- SnZnSSe (space group R3m), nanosheet, 1-layer slab: HSE06@PBE (remark: doubtful) electron affinity 3.69 eV
- Cs6AlSb3 (space group P21/m), (010) surface, 12.9 Å film: r2SCAN+rVV10 electron affinity 1.72 eV
- NaLiZnSe2 (space group C2/m), (110) facet, 15.2-Å-thick slab: HISS electron affinity 2.88 eV
- YAuO (space group P4/nmm), (100) facet, 7.6-Å-thick slab: SG4 electron affinity 3.16 eV
- Rb2NaRuF6 (space group Fm-3m), (110) facet, 12.0-Å-thick slab: r²SCAN electron affinity 3.99 eV
- Pb6STe5 (space group P-3m1), (10-10) surface, 7.8 Å film: HISS+SOC electron affinity 4.25 eV
- TlCdInBr6, (11-20) film, about 10 Å thick, with Cl for the outermost Br: GGA-PBEsol electron affinity 4.16 eV
- MgZn2N2 (space group P-3m1), (11-20) facet, 9.9-Å-thick slab: GGA-PBEsol electron affinity 3.99 eV
- LaScO3 (space group P21/m), (001) surface, 12.8 Å film: HISS+SOC electron affinity 1.30 eV
- ordered Sn0.5Ge0.5O2 (space group Pmmm), (100) facet, 7.6-Å-thick slab: LDA electron affinity 6.39 eV
- ScPS4, Sn substituting for Sc in a sheet, 1 in 6: r2SCAN+rVV10 electron affinity 5.54 eV
- WAlO4 (space group C2/m), (110) facet, 14.5-Å-thick slab: r²SCAN electron affinity 4.51 eV
- ordered Cs0.5Rb0.5HCl2 (space group I422), (100) facet, 10.7-Å-thick slab: SG4 electron affinity 1.43 eV
- NaAlI4 (space group I-4), (100) facet, 10.7-Å-thick slab: HSE06 electron affinity 2.33 eV
- ordered In0.5Ga0.5S0.5Te0.5, nanosheet: r²SCAN (remark: doubtful) electron affinity 4.85 eV
- AgVF6 (space group C2/m), (100) facet, 3.9-Å-thick slab: GGA-PBEsol electron affinity 6.39 eV